DFT results

Within HSE06 on r²SCAN geometries, a Ga atom (with a share of the trapped electrons; neighbours O at 1.84, 1.96 and 2.15 Å; nearest metal In at 2.84 Å; 1.49 Å from the defect) at an O vacancy (charge 0; the missing O was bonded to 1 In and 2 Ga; nearest metals Ga at 1.5 Å, In at 1.9 Å, Ga at 2.4 Å, Ga at 3.3 Å and Ga at 3.7 Å) in amorphous multicomponent oxide with In, Ga and Zn cations in a mole ratio of 2:3:1 (remark: such values missed their lab check; a learned potential made the glass) is found to have a C_Q(⁷¹Ga) of -36.3 MHz and an EFG tensor asymmetry of 0.84.
Within HSE06 on r²SCAN geometries, a Ga atom (bonded to 4 O at 1.81 to 1.90 Å) (the higher in coupling of 2 such) in amorphous Ga-Zn oxide (Ga:Zn = 1:1) (defect-free, quenched sample 4) (remark: such values missed their lab check; a learned potential made the glass) is found to have a C_Q(⁷¹Ga) of 19.7 MHz.
A Ga atom (bonded to 4 O; 3.57 Å from the defect) (the higher in coupling of 2 such) at an O vacancy (charge 0; the missing O was bonded to 2 In and 1 Zn; nearest metals In at 1.7 Å, In at 1.9 Å, Zn at 2.0 Å, Zn at 2.9 Å and Ga at 3.6 Å) in amorphous multicomponent oxide with In, Ga and Zn cations in a mole ratio of 2:1:2 was studied in LAK on r²SCAN geometries (remark: such values missed their lab check; a learned potential made the glass), where its C_Q(⁷¹Ga) equals 20.6 MHz.
A Ga atom (bonded to 4 O; to 5 O without the defect; 2.41 Å from the defect) at an O vacancy (charge +2; the missing O was bonded to 3 In and 1 Ga; nearest metals In at 2.3 Å, Ga at 2.4 Å, In at 2.6 Å, In at 2.8 Å and In at 3.8 Å) in amorphous In-Ga mixed oxide with a molar In-to-Ga ratio of 1:1 was studied in DFT (r2SCAN) (remark: such values missed their lab check; a learned potential made the glass), where its C_Q(⁷¹Ga) equals 24.0 MHz and its EFG tensor asymmetry equals 0.81.
A Ga atom (bonded to 5 O at 1.90 to 2.01 Å) in amorphous Ga-Zn mixed oxide with a molar Ga-to-Zn ratio of 5:1 (defect-free, melt-quenched sample 8) was studied in HSE06 on r²SCAN geometries (remark: such values missed their lab check; a learned potential made the glass), where its C_Q(⁷¹Ga) equals 6.8 MHz.
A Ga atom (bonded to 4 O; 3.94 Å from the defect) at interstitial H (charge +1; as a hydroxyl; nearest metals Ga at 2.5 Å, Ga at 2.6 Å, Ga at 2.7 Å, Zn at 2.9 Å and Ga at 2.9 Å) in amorphous Ga-Zn mixed oxide with a molar Ga-to-Zn ratio of 2:1 was studied in DFT (r2SCAN) (remark: such values missed their lab check; a learned potential made the glass; includes a lasting rearrangement of the glass), where its C_Q(⁷¹Ga) equals -8.7 MHz and its EFG tensor asymmetry equals 0.83.
A Ga atom (bonded to 4 O at 1.80 to 1.91 Å) in amorphous Ga-Zn mixed oxide with a molar Ga-to-Zn ratio of 1:2 (defect-free, melt-quenched sample 7) was studied in HSE06 on r²SCAN geometries (remark: such values missed their lab check; a learned potential made the glass), where its C_Q(⁷¹Ga) equals 18.4 MHz.
A Ga atom (bonded to 4 O at 1.84 to 1.87 Å) in amorphous In-Ga mixed oxide with a molar In-to-Ga ratio of 1:2 (defect-free, melt-quenched sample 7) was studied in DFT (r2SCAN) (remark: such values missed their lab check; a learned potential made the glass), where its C_Q(⁷¹Ga) equals 12.6 MHz and its EFG tensor asymmetry equals 0.72.
A Ga atom (bonded to 5 O; 3.36 Å from the defect) at interstitial H (charge -1; as H on metal; nearest metals In at 1.8 Å, In at 1.9 Å, Ga at 2.9 Å, Ga at 3.0 Å and Ga at 3.1 Å) in amorphous multicomponent oxide with In, Ga and Zn cations in a mole ratio of 3:2:1 was studied in DFT (r2SCAN) (remark: such values missed their lab check; a learned potential made the glass; usually not the lowest form at this charge; includes a lasting rearrangement of the glass), where its C_Q(⁷¹Ga) equals 4.9 MHz and its EFG tensor asymmetry equals 0.80.
A Ga atom (bonded to 4 O; 3.25 Å from the defect) at interstitial H (charge +1; as a hydroxyl; nearest metals Zn at 2.3 Å, Zn at 2.5 Å, Ga at 2.7 Å, Ga at 3.0 Å and In at 3.0 Å) in amorphous InGaZnO4 (cooled at 270 K/ps) was studied in DFT (r2SCAN) (remark: such values missed their lab check; a learned potential made the glass), where its C_Q(⁷¹Ga) equals -23.1 MHz and its EFG tensor asymmetry equals 0.70.
Within DFT (r2SCAN), a Ga atom (bonded to 4 O; to 5 O without the defect; 2.58 Å from the defect) at interstitial H (charge -1; as H on metal; nearest metals Ga at 1.5 Å, Ga at 2.6 Å, Ga at 2.7 Å, In at 2.8 Å and Ga at 3.1 Å) in amorphous In-Ga mixed oxide with a molar In-to-Ga ratio of 1:5 (remark: such values missed their lab check; a learned potential made the glass; usually not the lowest form at this charge; includes a lasting rearrangement of the glass) is found to have a C_Q(⁷¹Ga) of -14.3 MHz and an EFG tensor asymmetry of 0.77.
A Ga atom (bonded to 4 O; 3.29 Å from the defect) at an O vacancy (charge 0; the missing O was bonded to 3 Ga; nearest metals Ga at 1.4 Å, Ga at 1.7 Å, Ga at 2.3 Å, Ga at 3.3 Å and Ga at 3.4 Å) in amorphous Ga2O3 was studied in LAK on r²SCAN geometries (remark: such values missed their lab check; a learned potential made the glass; includes a lasting rearrangement of the glass), where its C_Q(⁷¹Ga) equals -15.7 MHz.
A Ga atom (bonded to 4 O; 3.95 Å from the defect) at interstitial H (charge +1; as a hydroxyl; nearest metals Ga at 2.4 Å, Ga at 2.4 Å, Ga at 2.8 Å, Zn at 3.0 Å and Ga at 3.1 Å) in amorphous In-Ga-Zn oxide (In:Ga:Zn = 1:4:1) was studied in LAK on r²SCAN geometries (remark: such values missed their lab check; a learned potential made the glass), where its C_Q(⁷¹Ga) equals -18.1 MHz.
Within DFT (r2SCAN), a Ga atom (bonded to 4 O; 3.49 Å from the defect) at an O vacancy holding two H (charge +2; as one H on metal and a hydroxyl; the missing O was bonded to 2 In, 1 Ga and 1 Zn; nearest metals Zn at 2.0 Å, In at 2.2 Å, In at 2.3 Å, Ga at 2.5 Å and In at 3.4 Å) in amorphous multicomponent oxide with In, Ga and Zn cations in a mole ratio of 1:2:1 (remark: such values missed their lab check; a learned potential made the glass) is found to have a C_Q(⁷¹Ga) of 5.9 MHz and an EFG tensor asymmetry of 0.73.
Within DFT (r2SCAN), a Ga atom (bonded to 4 O; 3.87 Å from the defect) at an O vacancy (charge +2; the missing O was bonded to 4 In; nearest metals In at 2.3 Å, In at 2.3 Å, In at 2.5 Å, In at 2.7 Å and Ga at 3.8 Å) in amorphous In-Ga mixed oxide with a molar In-to-Ga ratio of 2:1 (remark: such values missed their lab check; a learned potential made the glass) is found to have a C_Q(⁷¹Ga) of -19.5 MHz and an EFG tensor asymmetry of 0.55.
A Ga atom (bonded to 5 O; 3.28 Å from the defect) at an O vacancy holding one H (charge +1; as H on metal; the missing O was bonded to 3 In; nearest metals In at 2.0 Å, In at 2.1 Å, In at 2.3 Å, Zn at 2.8 Å and Ga at 3.3 Å) in amorphous multicomponent oxide with In, Ga and Zn cations in a mole ratio of 3:1:1 was studied in DFT (r2SCAN) (remark: such values missed their lab check; a learned potential made the glass; includes a lasting rearrangement of the glass), where its C_Q(⁷¹Ga) equals -9.9 MHz and its EFG tensor asymmetry equals 0.75.